## HoRh3C in Pm-3m
r²SCAN results
electron occupation of the 5d subshell per holmium atom: 2.0
occupied Ho 5d band center relative to the Fermi level: -3.34 eV
electron occupation of the 4d subshell per rhodium atom: 8.1
occupied Rh 4d band center relative to the Fermi level: -3.01 eV
electron occupation of the 2p subshell per carbon atom: 3.1
occupied C 2p band center relative to the Fermi level: -6.03 eV

## La2AgAl3 in Cm
r²SCAN results
electron occupation of the 3p subshell per aluminum atom: 2.2
occupied Al 3p band center relative to the Fermi level: -2.31 eV

## Cs2YP2S7 in C2
r2SCAN+rVV10 results
electron occupation of the 5p subshell per cesium atom: 6.0
cesium 5p band centre (filled states only, valence band top at zero): -7.39 eV
electron occupation of the 4d subshell per yttrium atom: 1.7
electron occupation of the 3p subshell per phosphorus atom: 2.9
electron occupation of the 3p subshell per sulfur atom: 4.7
sulfur 3p band centre (filled states only, valence band top at zero): -2.11 eV

## NaIn2UBr6 in R3
r2SCAN+U results
electron occupation of the 5s subshell per indium atom: 2.0
indium 5s band centre (filled states only, valence band top at zero): -3.39 eV
electron occupation of the 5p subshell per indium atom: 0.7
electron occupation of the 6d subshell per uranium atom: 1.7
electron occupation of the 5f subshell per uranium atom: 3.2
uranium 5f band centre (filled states only, valence band top at zero): -0.10 eV

## Nd2Ni2In in P4/mbm
r²SCAN results
electron occupation of the 5d subshell per neodymium atom: 2.3
occupied Nd 5d band center relative to the Fermi level: -2.13 eV
electron occupation of the 3d subshell per nickel atom: 8.9
occupied Ni 3d band center relative to the Fermi level: -1.68 eV
electron occupation of the 5s subshell per indium atom: 1.2
occupied In 5s band center relative to the Fermi level: -5.76 eV

## NiPd6Zn5 in Cmmm
r²SCAN results
electron occupation of the 3d subshell per nickel atom: 8.8
occupied Ni 3d band center relative to the Fermi level: -1.60 eV
electron occupation of the 4d subshell per palladium atom: 9.5
occupied Pd 4d band center relative to the Fermi level: -3.25 eV
electron occupation of the 3d subshell per zinc atom: 10
occupied Zn 3d band center relative to the Fermi level: -7.40 eV

## HfZn2Ga2 in Cmcm
r²SCAN results
electron occupation of the 4p subshell per gallium atom: 2.3
occupied Ga 4p band center relative to the Fermi level: -3.44 eV

## La2Rh3IrAs4 in P-4m2
r²SCAN results
electron occupation of the 5d subshell per lanthanum atom: 2.2
occupied La 5d band center relative to the Fermi level: -2.83 eV
electron occupation of the 4f subshell per lanthanum atom: 0.2
occupied La 4f band center relative to the Fermi level: -1.97 eV
electron occupation of the 4d subshell per rhodium atom: 8.2
occupied Rh 4d band center relative to the Fermi level: -2.99 eV

## Rb4Ba2SnSb4 in Cc
r2SCAN+rVV10 results
electron occupation of the 4p subshell per rubidium atom: 6.0
rubidium 4p band centre (filled states only, valence band top at zero): -11.96 eV
electron occupation of the 5p subshell per barium atom: 6.0
barium 5p band centre (filled states only, valence band top at zero): -13.69 eV
electron occupation of the 5s subshell per tin atom: 1.4
tin 5s band centre (filled states only, valence band top at zero): -7.52 eV

## SrCa3Pd8 in R3m
r²SCAN results
electron occupation of the 4d subshell per palladium atom: 9.5
occupied Pd 4d band center relative to the Fermi level: -2.77 eV

## SrAgAl2Si in Imm2
r²SCAN results
electron occupation of the 4d subshell per silver atom: 9.8
occupied Ag 4d band center relative to the Fermi level: -5.64 eV
electron occupation of the 3p subshell per aluminum atom: 2.5
occupied Al 3p band center relative to the Fermi level: -3.25 eV
electron occupation of the 3p subshell per silicon atom: 3.4
occupied Si 3p band center relative to the Fermi level: -3.07 eV

## TlCuSc2S4 in Cmcm
r²SCAN results
electron occupation of the 3p subshell per sulfur atom: 4.8
sulfur 3p band centre (filled states only, valence band top at zero): -3.54 eV